Simulation summary

Fe$_2$Ti (C2/m) by GGA-PBEsol (remark: not the ground state) → mean distance from the Ti site to its 12 nearest neighbours 2.626 Å